Calculated properties

According to r²SCAN, Ti9Pt2N8 (#139) has a bulk modulus of 260 GPa.

According to r²SCAN, NiRh3 (Pm-3m) has a volume of 13.1 Å³ per atom.

According to HSE, Ca4Nb2O9 (P-3c1) has a computed band gap of 5.58 eV.

According to r²SCAN, ZnSn3O7 (P63) has a magnetic moment of 0.00 μB per atom.

At the r²SCAN level, Mg22Y6Li (#160) shows a formation energy of -0.07 eV per atom.

According to a learned potential, on a structure that the potential relaxed and DFT didn't, Mg5Sc6Si4 (#71) has a volume by a learned potential, on a structure that it relaxed and DFT didn't of 20.67 Å³ per atom, a formation energy by a learned potential, on a structure that it relaxed and DFT didn't of -0.351 eV per atom and an energy above rivals by a learned potential, on a structure that it relaxed and DFT didn't of 179 meV per atom.

According to r²SCAN+U, Cu5AgGe5BO18 (#1) has a volume of 16.4 Å³ per atom.

At the r²SCAN level, RhLa2 (#62) shows a volume of 32.9 Å³ per atom.

At the G0W0@r²SCAN level, AgCsTe (#51) (start: r²SCAN) shows a least direct gap by G0W0 from r2SCAN of 2.95 eV and an excess of the least direct gap over the band gap by G0W0 from r2SCAN of 0.00 eV.

At the HSE06, as a correction to r²SCAN level, a (1 0 0)-oriented Nb3Ag2O7F3 surface (#4) shows an ionisation energy by HSE06 of 9.51 eV and an electron affinity by HSE06 of 5.89 eV.

According to r²SCAN, La2Pd6Ge (Fm-3m) has a magnetic moment of 0.00 μB per atom.

At the r²SCAN level, a (11-23)-oriented RhScTe surface (#186) shows a surface energy of 0.89 J/m².

At the HSE level, AlBeKTe3 (#15) shows a computed least direct gap of 2.89 eV and a computed band gap with spin-orbit coupling of 2.60 eV.

According to r²SCAN, AuYO2 (#166) (remark: no self-trapped carrier was found) has a hole self-trapping energy of 0.00 eV.

According to HSE, Sr23SiO24 (Pm) has a computed band gap of 1.99 eV.

At the r²SCAN+U level, MnGa3Al4O12 (P-1) shows a density of 5.12 g/cm³ and an energy above competing phases of 32 meV/atom.

According to r²SCAN+rVV10, the point defect H_{i} in ordered ScSb0.25As0.75 (#221) has a binding energy of one added H atom of -0.93 eV, a volume that one added H atom takes up of 1.5 Å³ and a change of the cell's net moment with one H atom added of 0.00 μB.

According to r²SCAN, HfScNaSe4 (#11) has a volume of 26.4 Å³ per atom.

According to r²SCAN, Au2Ba2Ge (#63) has a formation energy of -0.71 eV per atom.

At the r²SCAN level, W2SrO7 (#2) shows a volume of 14.0 Å³ per atom.

At the the study of a defect in DD-RSH-CAM (with r²SCAN+rVV10's lattice and size correction) level, interstitial H in MgCd2As6O18 (R-3m) shows an interstitial hydrogen's donor level below the conduction-band bottom, by DD-RSH-CAM of 0.51 eV, a defect's deepest level by DD-RSH-CAM, from the nearer band edge of 0.51 eV and a formation energy of interstitial H⁺ at the valence-band top, from H2 gas, by DD-RSH-CAM of -3.98 eV.

At the HSE level, P20S3 (#7) shows a computed band gap of 1.20 eV.

At the r²SCAN level, L12 NbCo3 (Pm-3m) shows a magnetic moment of 0.45 μB per atom. When NbCo3 (C15, Fd-3m) is measured, the saturation moment per atom is 0.128 μB.

According to r²SCAN, Ge9O17 (#4) has a volume of 9.8 Å³ per atom.